DFT results

a free-standing (111) film of 5 cation layers cut from polar orthorhombic (Pca21) Hf0.5Zr0.5O2 (polar axis c, Hf and Zr in alternate planes, with 1 NH3 taken up on each face per 45 Å² cell) was studied in r2SCAN+rVV10 (remark: not checked against measurements), where its avg. bond length (cation layer no. 1 from the +P surface) equals 2.114 angstrom, its avg. bond length (cation layer no. 2 from the +P surface) equals 2.131 angstrom, its avg. bond length (cation layer no. 3 from the +P surface) equals 2.130 angstrom, its avg. bond length (cation layer no. 4 from the +P surface) equals 2.132 angstrom and its avg. bond length (cation layer no. 5 from the +P surface) equals 2.130 angstrom.
a substrate-free HfO₂ film with a thickness of 12 cation layers, cut parallel to the (011) plane of the polar Pca21 crystal (polar axis along c, 1×2 supercell, 1 O²⁻ transferred from the negative to the positive surface per 74 Å²) was studied in r2SCAN+rVV10 (remark: not checked against measurements), where its avg. bond length (cation layer no. 1 from the +P surface) equals 2.068 angstrom, its avg. bond length (cation layer no. 2 from the +P surface) equals 2.143 angstrom, its avg. bond length (cation layer no. 3 from the +P surface) equals 2.143 angstrom, its avg. bond length (cation layer no. 4 from the +P surface) equals 2.135 angstrom, its avg. bond length (cation layer no. 5 from the +P surface) equals 2.131 angstrom and its avg. bond length (cation layer no. 6 from the +P surface) equals 2.131 angstrom.
Within r2SCAN+rVV10, a free-standing rutile (P42/mnm) TiO₂(001) slab with 10 cation layers (both in-plane lattice parameters strained by -2%, bare faces) (remark: not checked against measurements) is found to have a mean nearest-neighbor cation–anion distance in cation layer 1 from the face with higher E_vac of 1.813 angstrom, a mean nearest-neighbor cation–anion distance in cation layer 2 from the face with higher E_vac of 1.911 angstrom, a mean nearest-neighbor cation–anion distance in cation layer 3 from the face with higher E_vac of 1.910 angstrom, a mean nearest-neighbor cation–anion distance in cation layer 4 from the face with higher E_vac of 1.926 angstrom, a mean nearest-neighbor cation–anion distance in cation layer 5 from the face with higher E_vac of 1.925 angstrom and a mean nearest-neighbor cation–anion distance in cation layer 6 from the face with higher E_vac of 1.925 angstrom.
Within r2SCAN+rVV10, a substrate-free ZrO₂ film with a thickness of 6 cation layers, cut parallel to the (001) plane of the polar Pca21 crystal (polar axis c, with 2 × (O added as a peroxide) on each face per 27 Å² cell, faces named by its polarization as cut) (remark: not checked against measurements; the film left that phase as it relaxed, and what it became depends on the search) is found to have an avg. bond length (cation layer no. 1 from the +P surface) of 2.116 angstrom, an avg. bond length (cation layer no. 2 from the +P surface) of 2.137 angstrom, an avg. bond length (cation layer no. 3 from the +P surface) of 2.139 angstrom, an avg. bond length (cation layer no. 4 from the +P surface) of 2.139 angstrom, an avg. bond length (cation layer no. 5 from the +P surface) of 2.137 angstrom and an avg. bond length (cation layer no. 6 from the +P surface) of 2.116 angstrom.